[r²SCAN] Ag₅Pt₇ (space group Pmm2, no. 25): density of states at the Fermi level = 0.71 per eV per atom
[r²SCAN] VTi₂B₂ (space group Immm, no. 71): density of states at the Fermi level = 0.58 per eV per atom
[r2SCAN+U] RuFe₂Ba₃O₉ (space group P6₃mc, no. 186): density of states at the Fermi level = 0.38 per eV per atom
[r2SCAN+rVV10] PtTaS₅ (space group Cmcm, no. 63): density of states at the Fermi level = 0.19 per eV per atom
[r²SCAN] BiRh₂Mg (space group P4/mmm, no. 123): density of states at the Fermi level = 0.32 per eV per atom
[r²SCAN] ZnIr₄Nb₅ (space group P4/mmm, no. 123): density of states at the Fermi level = 0.79 per eV per atom
[r²SCAN] AuPd₂Mg₅ (space group Pbam, no. 55): density of states at the Fermi level = 0.28 per eV per atom
[r²SCAN] BaCoZnGa2 (space group P4/mmm): density of states at the Fermi level = 0.30 per eV per atom
[r²SCAN] Ti2Pd8Sb (space group C2/m): density of states at the Fermi level = 0.55 per eV per atom
[r²SCAN] CoCr₂P₃ (space group Pm, no. 6): density of states at the Fermi level = 0.44 per eV per atom
[r²SCAN] AlTa₂ZrC₂ (space group P6₃/mmc, no. 194): density of states at the Fermi level = 0.24 per eV per atom
[r²SCAN] FeMnOTe (space group P2₁/m, no. 11): density of states at the Fermi level = 0.28 per eV per atom
[r²SCAN] NiCo₃Y₂ (space group R-3m, no. 166): density of states at the Fermi level = 0.30 per eV per atom
[r²SCAN] PtZrHf (space group Pnma, no. 62): density of states at the Fermi level = 0.62 per eV per atom
[r²SCAN] CuNi₇Co₄ (space group P-3m1, no. 164): density of states at the Fermi level = 0.93 per eV per atom
[r2SCAN+rVV10] RbCuTiTe2Se (space group P21/m): density of states at the Fermi level = 0.14 per eV per atom
[r2SCAN+rVV10] AlBaAs₂ (space group Immm, no. 71): density of states at the Fermi level = 0.25 per eV per atom
[r²SCAN] Sn₄Pd₁₅Y (space group P4/mmm, no. 123): density of states at the Fermi level = 0.13 per eV per atom
[r²SCAN] LaNiIrSnP (space group P4/nmm): density of states at the Fermi level = 0.37 per eV per atom
[r²SCAN] ZrRuIrGa (space group F-43m): density of states at the Fermi level = 0.034 per eV per atom
[r²SCAN] PbTl₃Cs₂ (space group C2/c, no. 15): density of states at the Fermi level = 0.35 per eV per atom
[r²SCAN] Ru₆WSc₅ (space group Cmmm, no. 65): density of states at the Fermi level = 0.42 per eV per atom
[r²SCAN] PtIrRh (space group P3m1, no. 156): density of states at the Fermi level = 1.31 per eV per atom
[r2SCAN+rVV10] La₆GeBi₂Te₃ (space group C2/m, no. 12): density of states at the Fermi level = 0.38 per eV per atom
[r²SCAN] Sn₂RuY₂ (space group C2/m, no. 12): density of states at the Fermi level = 0.46 per eV per atom
[r²SCAN] Ga₃Fe₂Y (space group Cmcm, no. 63): density of states at the Fermi level = 0.48 per eV per atom
[r²SCAN] AlZn₂Ti₂ (space group Cmmm, no. 65): density of states at the Fermi level = 0.46 per eV per atom
[r²SCAN] Al₃IrTi (space group Pm-3m, no. 221): density of states at the Fermi level = 0.51 per eV per atom
[r²SCAN] Pt₂Zr₄N (space group Fd-3m, no. 227): density of states at the Fermi level = 0.20 per eV per atom
[r²SCAN] Eu₆AsO₁₂ (space group R-3, no. 148): density of states at the Fermi level = 0.52 per eV per atom
[r2SCAN+rVV10] LaPd3Bi3 (space group P63/m): density of states at the Fermi level = 0.64 per eV per atom
[r²SCAN] Ti2TaRh5 (space group Pbam): density of states at the Fermi level = 0.33 per eV per atom